[PBEsol on HSE06 geometries] low quartz (silica), Na_i center, charge 0, spin 1/2, about C1 symmetry, nucleus: O with 2 Si at 1.59 to 1.69 Å, 1.69 Å from the atom with the most spin (remark: this charge is never the stable one): ¹⁷O isotropic hyperfine coupling constant = -128 MHz, uniaxial hyperfine constant b of the oxygen-17 nucleus (A∥ = a + 2b) = -15.3 MHz, nuclear quadrupole coupling constant of ¹⁷O = -4.07 MHz, Voronoi spin population of the atom = 0.115 electrons
[DD-PBE0 on HSE06 geometries] monoclinic hafnia, As_Hf center, charge 0, spin 1/2, about C1 symmetry, nucleus: O with 3 Hf at 2.12 to 2.19 Å, 2.46 Å from the atom with the most spin (remark: this charge is never the stable one): ¹⁷O isotropic hyperfine coupling constant = -59.3 MHz, uniaxial hyperfine constant b of the oxygen-17 nucleus (A∥ = a + 2b) = -20.9 MHz, nuclear quadrupole coupling constant of ¹⁷O = -1.83 MHz, Voronoi spin population of the atom = 0.132 electrons